antiparallel bilayer of H-WTe2 on ZrS2 sliding from AbC AcA to AbC BaB stacking, atomic planes listed from the bottom, A/B/C for anions, layers strained to share one in-plane unit cell by LDA (remark: not checked against measurements) -> in-plane lattice parameter a 3.534 angstrom
O vacancy with added H near the interface of SiO₂ on Si₀.₅Ge₀.₅(001) strained to Si, in the Si₀.₅Ge₀.₅, 0.3 Å away from interface 1 by HISS (remark: one site in one model; not checked against measurements) -> defect passivation energy with a reservoir of H₂ molecules and a mid-gap Fermi level in Si₀.₅Ge₀.₅ (negative for an exothermic reaction) 0.42 eV
2H-MoTe2 (P63/mmc), Ce on Mo's site by HSE06 (remark: not checked against measurements) -> lowest stable charge state -2 e
a-SiO₂ terminated by OSi(CH3)3 (2.1 nm⁻²) and OH (2.1 nm⁻²), O atom (in C5H10O2; bonded to C, and to Si of the surface) of reacted tBuCOOH (turned into C6H13O2 (with CH3 from the slab, on Si)), areal coverage of 0.69 per square nanometer by HSE06 ΔSCF on r²SCAN+rVV10 geometries (remark: not checked against measurements; one small patch, and a learned potential made the glass; the surface is metastable, as it has a lower form; other products may be lower) -> core-level O 1s binding-energy shift (relative to O bonded to C in gaseous tBuCOOH) -1.52 eV
As dangling bond backed by one As atom, one Ga atom and one In atom near the Al₂O₃ interface with the As-terminated (001) face of In₀.₅Ga₀.₅As, 1.3 Å into the In0.5Ga0.5As from interface 1, the upper As-terminated (001) face of In0.5Ga0.5As against Al2O3, total charge 0, reaction: among the atoms of As-H + HCl, a step that breaks As-H and As-H and forms H-H by r²SCAN + harmonic transition-state theory (remark: one path at one site in one model; a more direct path may be much lower; only H's modes are counted, with one too many at the saddle; no tunnelling; not checked against measurements) -> deuterium kinetic isotope effect (k_H/k_D) on the forward rate constant at 125 °C 1.4, deuterium kinetic isotope effect (k_H/k_D) on the forward rate constant at 400 °C 1.2, reverse-rate isotope ratio, H over D, at T = 125 °C 1.6, reverse-rate isotope ratio, H over D, at T = 400 °C 1.5
bare Al(111) slab, N atom (in C2H6N; bonded to 2 C, and to Al of the surface) of reacted Sn(NMe2)4 (split into C6H18N3Sn (on Al) and C2H6N (on Al)), areal coverage of 0.91 per square nanometer by PBEsol ΔSCF on r²SCAN+rVV10 geometries (remark: its lab check passed, but had no case like this; other products may be lower) -> N 1s core-level binding energy (CLBE, Fermi-level reference, aligned to one measured peak) 397.72 eV
Mg-Ta co-doped h-BN-like GaN (8.33% Mg, 4.17% Ta of cation sites), constrained to be planar, 0 GPa, Ga₄₂Mg₄Ta₂N₄₈ quasirandom supercell, single configuration by r²SCAN+rVV10 (remark: not checked against measurements) -> ΔE vs. wurtzite (B4) 391.1 meV per formula unit
Si0.5Ge0.5(100)-(2×1), with one H on each dimer atom, etch step (*Ge)SiH3 + *Ge-H → *Ge + *Ge + SiH4(g) (SiH4 leaving, with a neighbour's H; once the site has reacted with 2 H2), at the Si that starts bonded to H at 1.48, H at 1.48, H at 1.49 and Ge at 2.39 Å, whose 2.39 Å bond breaks, 1.22 nm² cell by rev-vdW-DF2//r²SCAN+rVV10 (remark: r2SCAN+rVV10 missed its lab check on barriers; may include the relief of strain in an etched pit; one random arrangement of the alloy) -> transition-state energy relative to the adsorbed products 0.75 eV
Ag(111)-supported Mn6 cluster, unreacted with the surface by RPBE (remark: the same calculation in r2SCAN+rVV10 missed its lab check) -> total energy difference, heaped or upright configuration minus flat-lying configuration -0.02 eV
ordered Hf₀.₅Zr₀.₅O₂ (#7), Fe at the Hf position (Fe_{Hf}), overall spin moment 4 μB when the defect charge is +2, 5 μB when it is +1, metastable arrangement when it is +1 by HSE06 (remark: the same atoms are lower as another defect; a lower electronic state was found; such energies were too low in their lab check) -> vertical photoluminescence energy for electron capture at charge +2 3.71 eV
the aqueous cleavage of the Si-O bond of Si(OH)2F-OSiH3 (a cluster model of SiO2) by OH⁻, 6 further explicit waters, etchant at 1 mol/L, associative path by ωB97M-V/C-PCM//B3LYP-D4 (remark: this method missed its lab check; in ωB97M-V/SMD it lies below a neighboring minimum, so is no barrier from that side) -> ΔG of TS2 vs. separated reactants (H transfer, 25 °C) 24.8 kJ mol⁻¹, relative free energy of TS3 (2 H transfers, 25 °C, isolated reactants = 0) 21.5 kJ mol⁻¹
Ag_Cu substitutional defect at the Σ5(310)[001] STGB in fcc Cu, 40-site bicrystal, 3.6 Å wide at its narrowest, GBs every 12 Å, one Ag atom per 0.20 nm² of GB, strained along the GB normal at 0 K with lateral lattice constants fixed, ε = 0 at the pristine bicrystal length, positive = tensile by r2SCAN -> stress along the loading direction at 16.5% strain 16.4 GPa, stress along the loading direction at 17.25% strain 16.4 GPa